Computed values

| Formula | Space group | System | experimental value | Theory | Result |
|---|---|---|---|---|---|
| wurtzite zinc sulphide | - | B4-type starting model | ZnS (phase not stated): static permittivity = 8.4 (low frequency) | DFT-r2SCAN | static dielectric constant ε_0 8.4 |
| PbCaO2 | P-6m2 | - | - | DFT-PBE | lowest optical phonon frequency at Γ (imaginary shown as negative) 81.97 1/cm |
| bromellite (beryllia) | - | - | band gap = 10.5 eV (300 K, average over anisotropy) | GW (G0W0 from PBE) | theoretical minimum vertical band gap 10.32 eV |
| InAlO3 | Cm | -1% biaxial strain in the (001) plane | - | DFT-PBEsol | theoretical E_g 2.00 eV |